First-principles data

formula; symmetry; system; theory; result
Rh6PtGa; No. 12; Ga(Rh)^{×} defect (next to 2 Ga, 2 Pt and 8 Rh), 32-atom cell, from the pure elements; PET-OMAD-S (machine-learned potential); formation energy -1.00 eV
HfWSi2C4; No. 156; (11-20)-oriented surface, 8.0 Å film; r²SCAN+SOC; valence band maximum below the vacuum level 4.08 eV
InAu3; Fm-3m; -; HSE06; electronic DOS in a window of about ±0.4 eV centered on the Fermi energy 0.232 states/eV per atom
Ca3HfPd4; P4/mmm; neutral C interstitial, 32-atom cell; PBEsol; electronic DOS in a window of about ±0.4 eV centered on the Fermi energy 0.481 states/eV per atom
Ca3HfZr2N6; No. 12; As(N) defect (next to 3 Ca, 2 Hf and 1 Zr), 1 in 18; r2SCAN; "lattice parameter a 14.88 Å; unit-cell parameter b 3.342 Å; lattice parameter c 6.861 Å; ⟨dNN⟩ (dopant site, 6-fold coordination) 2.578 Å; per-atom volume change ΔV/V0 3.924 %"
FeZnSnO4; Imma; -; PBEsol; "electronic DOS in a window of about ±0.4 eV centered on the Fermi energy 0.367 states/eV per atom; degree of spin polarisation around EF -93.21 %; largest local spin magnetic moment μ_spin 3.532 Bohr magnetons"
YScInN3; No. 129; -; HSE06; mean atomic volume 12.9 A^3/atom
CsSnSb; No. 12; (010)-oriented surface, 8.9 Å film; HSE06; calculated minimum direct energy gap 0.855 eV